crystal & space group & theory & arithmetic mean of the Voigt and Reuss shear moduli [GPa] & VRH-averaged elastic modulus E [GPa] & highest phonon frequency at q = 0 for the cell used in the calculation [cm⁻¹] & mixing energy relative to WMoIrCo$_{5}$ and WMoIrCu$_{5}$ in the Amm2 structure [meV/atom] & Poisson's ratio (Voigt–Reuss–Hill average) & polycrystalline longitudinal sound velocity [km s⁻¹] \\
\hline
WMoIrCo$_{2}$Cu$_{3}$ & Pm & PET-OMat-S (machine-learned potential) & 66.28 & 179.8 & 240.3 & 42.21 & 0.356 & 4.858 \\